## Ca₂Ga₃Ni₂ (100) (C2/m), 8.9 Å film
SG4 results
electron work function: 3.03 eV

## Au₅Ba₂Ga (100) (I4mm), 16.3 Å film
HSE12 results
electron work function: 3.74 eV

## Al₄Ir₃Pt (110) (P4/mmm), 8.2 Å film
HISS results
electron work function: 5.09 eV

## Co₂NiW (100) (I4̄m2), 5.3 Å film
r2SCAN results
remark: doubtful
electron work function: 4.64 eV

## CrGe₃Ti₄ (101) (I4/mcm), 6.6 Å film
r2SCAN results
remark: doubtful
electron work function: 4.04 eV

## Ni₃PdPt₂ (112̄0) (P3m1), 4.0 Å film
PBEsol results
electron work function: 4.97 eV

## Al₂RhRu (110) (Fm3̄m), 8.4 Å film
LDA results
electron work function: 4.97 eV

## InAu2SnBi (C2/m), (010) surface, 4.4 Å film
r2SCAN results
electron work function: 4.09 eV

## AsIrSb (001) (P2₁/c), 8.8 Å film
HSE06 results
electron work function: 4.78 eV

## FeMn₄Ni₅ (110) (P4/mmm), 7.7 Å film
PBEsol results
electron work function: 4.63 eV

## Fe₄RuV₅ (101) (P4/mmm), 8.5 Å film
r2SCAN results
remark: doubtful
electron work function: 4.12 eV

## MoS₃SeSn (C2/m), 2D sheet, 2 layers
LDA results
electron work function: 5.98 eV